Computed values

RPBE run on aluminum arsenide (space group F4̄3m), stretched equally in all directions within (111), thickness unconstrained finished: average in-plane true stress at 12% biaxial strain = 10.6 GPa, average in-plane true stress at 14% biaxial strain = 11.2 GPa, average in-plane true stress at 16% biaxial strain = 11.6 GPa, average in-plane true stress at 18% biaxial strain = 11.8 GPa, average in-plane true stress at 20% biaxial strain = 11.9 GPa, average in-plane true stress at 22% biaxial strain = 11.9 GPa
RPBE run on lithium tantalate (space group R3c), LiNbO₃-type, equibiaxial tensile strain in the (0001) plane, relaxed along the plane normal (remark: the structure may change to another form before the highest stress; past the first instability in r2SCAN) finished: average in-plane true stress at 9% biaxial strain = 8.23 GPa, average in-plane true stress at 9.5% biaxial strain = 8.37 GPa, average in-plane true stress at 10% biaxial strain = 8.85 GPa, average in-plane true stress at 10.2% biaxial strain = 9.38 GPa, average in-plane true stress at 10.5% biaxial strain = 9.90 GPa, average in-plane true stress at 11% biaxial strain = 11.0 GPa